First-principles data

Within HSE06, the KNaSmNbO5(100) surface (space group P4/nmm) (film thickness 5.6 Å) is found to have a maximum atom-resolved spin moment of 4.868 Bohr magnetons.
Ag2HgGeTe3S (space group P1) was studied in PBEsol+D3(BJ) (remark: doubtful: it includes the strain energy of another functional's geometry), where its ΔH_mix relative to Ag2HgGeTe4 (I-4) and Ag2HgGeS4 (I-4) equals 11.16 meV per atom.
Ti2V2CN3 (space group R-3m) was studied in r2SCAN, where its unit cell dimension a equals 2.966 Å and its c-axis lattice parameter equals 28.93 Å.
Within HSE06, substitutional titanium on the indium site (site 3 of 4) in In4Ga3N7 (space group Cm) (1 out of 12) is found to have a theoretical maximum bandgap in the neighbourhood of the Fermi energy of 0.940 eV and a theoretical gap between the highest occupied and lowest unoccupied levels of 0.000 eV.
Within OFR2, Nb4AlGeC2 (space group P-6m2) is found to have a near-Fermi-level density of states (DOS, window half-width ≈ 0.4 eV) of 0.426 states/eV per atom.
A neutral gallium-on-phosphorus antisite (next to 2 Ga and 2 In) in In5GaP2Sb4 (space group Pmm2) (24-atom supercell, elemental reference states) was studied in rMS-RPBEl (remark: doubtful: it includes the strain energy of another functional's geometry), where its E_form equals 1.07 eV.
Within r2SCAN, a neutral Al vacancy in Ga4Al3Sb7 (space group R3) (28-atom cell) is found to have a theoretical maximum bandgap in the neighbourhood of the Fermi energy of 0.810 eV and a theoretical gap between the highest occupied and lowest unoccupied levels of 0.000 eV.
the Au2Cu(001) surface (space group I4/mmm) (film thickness 11.4 Å) was studied in r²SCAN+rVV10 (remark: doubtful), where its near-Fermi-level density of states (DOS, window half-width ≈ 0.2 eV) equals 0.244 states/eV per atom.
Zr2Pd2InSb (space group I-42d) was studied in PBEsol (remark: doubtful), where its conduction-band effective mass equals 0.50 m_0.
Substitutional nickel on the cobalt site in V6MnCo (space group P4/mmm) (1 out of 4) was studied in PBEsol, where its near-Fermi-level density of states (DOS, window half-width ≈ 0.4 eV) equals 0.892 states/eV per atom.
Within SevenNet-0 (machine-learned potential), the (001) surface of YAuSi (space group Pnma) (7.7 Å film) is found to have a surface energy σ of 1.22 J/m².
Within BEEF-vdW, substitutional lithium on the zinc site in SrAu3Zn2 (space group P6/mmm) (with 8.33% lithium) is found to have a near-Fermi-level density of states (DOS, window half-width ≈ 0.4 eV) of 0.387 states/eV per atom.
Within r2SCAN, K3Na3Cd3Sn2PbS12 (space group C2) is found to have a ΔH_f of -0.95 eV/atom.
The (010) surface of ZrTiO4 (space group P2/c) (10.2 Å film) was studied in LAK (remark: doubtful: it includes the strain energy of another functional's geometry), where its surface energy σ equals 0.67 J/m².
Cd4Zn3S4Se3 (space group R3m) was studied in HISS, where its theoretical maximum bandgap in the neighbourhood of the Fermi energy equals 2.133 eV and its theoretical gap between the highest occupied and lowest unoccupied levels equals 2.133 eV.
Within r²SCAN+D3(BJ), Ti3SiO (space group Cmcm) is found to have a near-Fermi-level density of states (DOS, window half-width ≈ 0.4 eV) of 0.453 states/eV per atom.
Within MACE-MPA-0 (machine-learned potential), the V2MoO6(001) surface (space group P42/mnm) (film thickness 12.3 Å) is found to have a surface energy σ of 1.15 J/m².
The (100) surface of AgNi2GaF8 (space group Cmmm) (10.0 Å film) was studied in HISS, where its maximum atom-resolved spin moment equals 1.829 Bohr magnetons.
PuSF (space group P4/nmm) was studied in PBEsol (remark: doubtful: the result may have an error that comes from the set-up or the analysis), where its maximum atom-resolved spin moment equals 4.646 Bohr magnetons.
Within PBEsol, SrPtO3 (space group R-3) is found to have a theoretical VBM–CBM gap of 1.41 eV.
Within PET-OMAD-S (machine-learned potential), Cu substituting for Au in La3Au2Ag3 (space group P31m) (1 in 6) is found to have a substitution energy of 1.25 eV.
A neutral selenium-on-sulfur antisite (site 2 of 3) in Zn7S6Se (space group Imm2) (28-atom supercell, elemental reference states) was studied in PET-MAD-S 1.6 (machine-learned potential), where its E_form equals 0.36 eV.
As substituting for Te (site 1 of 5) in MgCd5SeTe5 (space group Pm) (1 in 10) was studied in optB88-vdW, where its substitution energy equals 1.39 eV.
A neutral Al-on-As antisite (site 2 of 6) in InGaAl4As6 (space group P3m1) (48-atom cell) was studied in r2SCAN, where its avg. 1NN radial relaxation around the defect (+ outward, − inward) equals 0.107 Å and its maximum atomic displacement in the host lattice equals 0.136 Å.
Within r²SCAN+SOC, the Nb7Rh6(10-11) surface (space group R-3m) (film thickness 13.3 Å) (remark: doubtful: it includes the strain energy of another functional's geometry) is found to have a surface energy σ of 2.63 J/m².
Within MACE-MPA-0 (machine-learned potential), CuSe2 (space group P63/mmc) is found to have a ΔH_f of -0.08 eV/atom. In experiments on CuSe2 (phase not stated), the formation enthalpy is -10.3 kcal/mol, or -0.149 eV/atom (298 K).
Within HSE06, B2 RhAl (space group Pm-3m) is found to have a near-Fermi-level density of states (DOS, window half-width ≈ 0.4 eV) of 0.201 states/eV per atom.
Within mBEEF, substitutional lead on the platinum site (next to 2 Cu and 10 Pt) in Pt7Cu (space group Fm-3m) (with 14.3% lead) is found to have a near-Fermi-level density of states (DOS, window half-width ≈ 0.4 eV) of 0.659 states/eV per atom.
Within MS-PBEl, the Pb2CdSeTe2(010) surface (space group Imm2) (film thickness 6.2 Å) (remark: doubtful: it includes the strain energy of another functional's geometry) is found to have a surface energy σ of 0.05 J/m².
Within AM05, the Ni2AuIn2(101) surface (space group P4/mbm) (film thickness 12.0 Å) is found to have a near-Fermi-level density of states (DOS, window half-width ≈ 0.2 eV) of 0.615 states/eV per atom.
the SrAg2Te2(001) surface (space group C2/c) (film thickness 6.8 Å) was studied in HSE06, where its theoretical VBM–CBM gap equals 1.69 eV.
Within r²SCAN+D3(BJ), substitutional germanium on the carbon site in trigonal silver fulminate (AgNCO) (1 out of 6) (remark: doubtful: it includes the strain energy of another functional's geometry) is found to have a substitution energy of 0.60 eV.